SrCaPbTiO6 in I-4 was studied in MACE-MPA-0 (machine-learned potential), where its highest Γ-point phonon frequency of the simulation cell equals 714.5 cm^-1.
TlF3 (thallium(III) fluoride) in R-3c, #167 was studied in PBE, where its highest Γ-point phonon frequency of the simulation cell equals 488.9 cm^-1.
Within PET-OMat-S (machine-learned potential), K2WBr5Cl in I4mm, #107 is found to have a highest Γ-point phonon frequency of the simulation cell of 295.7 cm^-1.
LaPtSb in F-43m, #216 was studied in r2SCAN, where its highest Γ-point phonon frequency of the simulation cell equals 168.1 cm^-1.
ordered Si0.25Ge0.75 in P-4m2, #115 was studied in GFN1-xTB (tight binding), where its highest Γ-point phonon frequency of the simulation cell equals 317.5 cm^-1 and its ΔE_mix vs. Fd-3m Ge and Fd-3m Si equals -35.02 meV/atom.
AlIn2Ga3N6 in C2/m, #12 was studied in GFN1-xTB (tight binding), where its highest Γ-point phonon frequency of the simulation cell equals 397.5 cm^-1.
Within PET-OMAD-S (machine-learned potential), Nb2Cd3Sb2P2 in Cmm2, #35 is found to have a highest Γ-point phonon frequency of the simulation cell of 412.5 cm^-1.
Within r2SCAN, ordered Na0.5Li0.5H in P4/mmm, #123 is found to have a highest Γ-point phonon frequency of the simulation cell of 1042 cm^-1 and a mixing enthalpy with respect to Fm-3m NaH and Fm-3m LiH of 61.93 meV/atom.
Within MACE-MPA-0 (machine-learned potential), Cs4NaLiGa2Cl12 in R3m, #160 is found to have a highest Γ-point phonon frequency of the simulation cell of 286.7 cm^-1 and a mixing enthalpy with respect to R-3m Cs2LiGaCl6 and R-3m Cs2NaGaCl6 of 0.085 meV/atom.
ordered InSb0.75As0.25 in P-43m, #215 was studied in PET-OMat-S+D3(BJ) (machine-learned potential), where its highest Γ-point phonon frequency of the simulation cell equals 191.9 cm^-1 and its mixing enthalpy with respect to F-43m InSb and F-43m InAs equals 9.945 meV/atom.
hcp La in P63/mmc was studied in PET-OMat-S (machine-learned potential), where its highest Γ-point phonon frequency of the simulation cell equals 65.58 cm^-1.
Ni3SnPbS2 in R-3m, #166 was studied in PBE (remark: doubtful: differences from other cells or methods may come from unequal k-meshes, smearings or other settings), where its highest Γ-point phonon frequency of the simulation cell equals 359.3 cm^-1.
Rb2Sn2O3 in R-3m, #166 was studied in PBE, where its highest Γ-point phonon frequency of the simulation cell equals 640.5 cm^-1.
BaSrTi2Te6 in P-6m2, #187 was studied in MACE-MPA-0 (machine-learned potential), where its highest Γ-point phonon frequency of the simulation cell equals 248.1 cm^-1.
Ca3MgCdO5 in Imm2, #44 was studied in MACE-MPA-0 (machine-learned potential), where its highest Γ-point phonon frequency of the simulation cell equals 529.6 cm^-1 and its mixing enthalpy with respect to Immm Mg4CdO5 and Immm Ca4CdO5 equals 40.57 meV/atom.
Sc3TiN4 in Pm-3m, #221 was studied in PBE, where its highest Γ-point phonon frequency of the simulation cell equals 554.0 cm^-1 and its mixing enthalpy with respect to Fm-3m ScN and Fm-3m TiN equals 14.26 meV/atom.
Ta2NbVO10 in Pm, #6 was studied in PET-OMat-S (machine-learned potential), where its highest Γ-point phonon frequency of the simulation cell equals 903.9 cm^-1.
Within MACE-MPA-0 (machine-learned potential), Al3BN4 in P-43m, #215 is found to have a highest Γ-point phonon frequency of the simulation cell of 748.1 cm^-1 and a mixing enthalpy with respect to F-43m BN and F-43m AlN of 225.3 meV/atom.
TiO2 (titanium dioxide) in P3_121, #152 was studied in rigid-ion Morse (force field), where its highest Γ-point phonon frequency of the simulation cell equals 951.9 cm^-1.
Se (selenium) in C2, #5 was studied in PBE, where its highest Γ-point phonon frequency of the simulation cell equals 234.0 cm^-1.
CdMgZn2O4 in Amm2, #38 was studied in PBE, where its highest Γ-point phonon frequency of the simulation cell equals 556.1 cm^-1 and its mixing enthalpy with respect to Amm2 CdZn3O4 and Amm2 CdMg3O4 equals -3.427 meV/atom.
Within PBE, cubic cobalt monogermanide is found to have a highest Γ-point phonon frequency of the simulation cell of 283.7 cm^-1.
Within PET-OMAD-S (machine-learned potential), a 2D slab of HfMo2S6 is found to have a highest Γ-point phonon frequency of the simulation cell of 379.8 cm^-1.
Within PW91, ferroelectric LiTaO3 in R3c is found to have a highest Γ-point phonon frequency of the simulation cell of 890.9 cm^-1.